With ωB97M-V/C-PCM//B3LYP-D4, we obtain for the oxidation of the Si-Si bond in the silicon cluster model SiH2(OH)-SiH3 by H2O2 in aqueous solution (1 M etchant, +3 explicit H2O, multi-step oxidation) (remark: this method missed its lab check; the change with temperature is unreliable) a per-bond log10 TST rate (rate in s⁻¹) for 1 M etchant at T = 80 °C of -1.3.

Calculations on cleavage of the Ta–O bond by the oxygen atom of NH2OH in a TaO(OH)2-OTaO(OH)2 cluster representing Ta2O5 in water (1 M etchant, 3 more waters treated explicitly, bond from the metal to the incoming group forms first) with r²SCAN-D4/SMD//B3LYP-D4 (remark: this method missed its lab check; the change with temperature is unreliable; the metal has fewer neighbors than in many solids, so may react far more easily than its film; the metal may hold too few waters; ωB97M-V's barriers on metals are below measured ones; forms with a further bridge, which can be much lower, were left out) yield a per-bond log10 TST rate (rate in s⁻¹) for 1 M etchant at T = 80 °C of 5.1.